Calculated properties

compound  space group  system  functional  substitutional energy [eV]
Ca2CdAsSb  Cmc21  Al incorporated on the Cd sublattice, 1 out of 6  MACE-MPA-0 (machine-learned potential)  0.01